Computed values

At the r²SCAN level, the (110) surface plane of L21 AlMn₂Ti (d_slab = 8.3 Å) (remark: doubtful) shows a magnetic moment per atom of 1.19 Bohr magnetons per atom. At the HSE03 level, PuOs2Si2 in I4/mmm shows a magnetic moment per atom of 0.98 Bohr magnetons per atom. At the HSE06 level, BaCaCoN2 in C2/m shows a magnetic moment per atom of 0.20 Bohr magnetons per atom. At the r²SCAN level, the (11-20) surface plane of Al₄CoIrRh₂ in R-3m, no. 166 (d_slab = 4.2 Å) shows a magnetic moment per atom of 0.20 Bohr magnetons per atom. At the HSE06 level, the (110) surface plane of americium phosphide (AmP) in Fm-3m, no. 225 (d_slab = 10.0 Å) shows a magnetic moment per atom of 3.00 Bohr magnetons per atom. According to HSE06, Co₃Ni₂Pt₃ in Immm, no. 71 (remark: doubtful: the cells may be in different spin or electronic states, so their differences needn't come from the stated change) has a magnetic moment per atom of 1.12 Bohr magnetons per atom. At the r2SCAN+rVV10 level, the (101) surface plane of Br₂Cl₄K₂Mn in I4/mmm, no. 139 (d_slab = 22.6 Å) shows a magnetic moment per atom of 0.33 Bohr magnetons per atom. According to TM, Ag₂FeS₂Se₂Sn in Pc, no. 7 (remark: not the ground state) has a magnetic moment per atom of 0.50 Bohr magnetons per atom. According to r²SCAN, MnCo5 in Amm2 has a magnetic moment per atom of 1.92 Bohr magnetons per atom. At the optPBE-vdW level, CuNpOP in P4/nmm, no. 129 shows a magnetic moment per atom of 0.76 Bohr magnetons per atom. At the BLYP level, Co₂FeNi in R3m, no. 160 shows a magnetic moment per atom of 1.59 Bohr magnetons per atom. According to OFR2, Mn₂SiTa in Fm-3m, no. 225 has a magnetic moment per atom of 0.25 Bohr magnetons per atom.